## lead chloride PbCl₂ [P2₁/m], (100) in-plane biaxial strain of +1.5%
LAK results
E_strained − E_unstrained: 1.270 meV/atom
average in-plane stress (tensile positive): 0.468 GPa

## intermetallic Cu₂Ga₃ [P3̄m1], under uniaxial strain of +0.75% in the [0001] direction
DFT-PBEsol results
V/N: 14.9 Å3/atom

## intermetallic BaAgAuGa₂ [Imm2]
vdW-DF2 results
V/N: 27.1 Å3/atom

## Bi₂InTe₂Se₂Cl [Cm]
DFT-PBEsol results
directionally averaged hole effective mass (harmonic mean): 0.312 m_0
VRH shear modulus G: 11.50 GPa
isotropic Young's modulus in the Voigt–Reuss–Hill (VRH) scheme: 29.64 GPa
highest phonon frequency at q = 0 for the cell used in the calculation: 181.7 cm-1
isotropic Poisson ratio (VRH): 0.288
longitudinal wave velocity of the polycrystalline aggregate: 2.323 km/s

## cesium rubidium lithium iodide CsRbLi₄I₆ [C2/m]
DFT-r2SCAN results
ρ: 3.801 g cm⁻³
average nearest-neighbor distance ⟨dNN⟩: 2.980 angstrom
cell parameter a: 7.880 angstrom
cell length b: 14.68 angstrom
lattice parameter c: 7.878 angstrom
conventional unit-cell parameter β: 104.9 °

## intermetallic TiMoCu [P4/nmm]
DFT-PBEsol results
ρ(300 K): 12.5 μΩ-cm

## indium gallium phosphide In₃Ga₄P₇ [R3m], lattice fixed to that of In₃Ga₄As₇
DFT-r2SCAN results
average nearest-neighbor distance ⟨dNN⟩: 2.485 angstrom
mean distance d_avg of the 4 nearest atoms from the P site: 2.540 angstrom

## intermetallic W₄MoAl [P4/mmm]
PET-MAD-S 1.6 (machine-learned potential) results
lowest optical phonon frequency at Γ (imaginary shown as negative): 77.56 cm-1

## intermetallic NiCuPb₂ [P3̄m1], lattice fixed to that of NiCuSb₂
DFT-HSE06 results
calculated bandgap: 0.00 eV

## lanthanum yttrium copper silicide LaYCu₂Si₂ [P3̄m1]
PET-MAD-S 1.6 (machine-learned potential) results
stiffness matrix element C44: 44.12 GPa
isotropic Poisson ratio (VRH): 0.265
longitudinal wave velocity of the polycrystalline aggregate: 5.028 km/s
polycrystalline transverse sound velocity: 2.844 km/s
Debye temperature ΘD from the average sound velocity: 346.4 K

## Nb2CSb MAX phase [P63/mmc]
DFT-PBEsol results
D(E) averaged from about 0.2 eV below to about 0.2 eV above EF: 0.562 states/eV per atom
VRH shear modulus G: 83.88 GPa
isotropic Young's modulus in the Voigt–Reuss–Hill (VRH) scheme: 219.4 GPa
stiffness matrix element C11: 270.4 GPa
stiffness matrix element C12: 129.8 GPa
stiffness matrix element C13: 157.7 GPa

## Ge2Al3GaO8 [P1]
DFT-r2SCAN results
remark: doubtful
directionally averaged hole effective mass (harmonic mean): 2.171 m_0